Computed values

Crystal; Space group; Theory; Density [g/cm³]; Energy above competing phases [meV/atom]; Cohesive energy [eV/atom]
Li6BN3; P63/m; r2SCAN; 1.94; 79; 3.68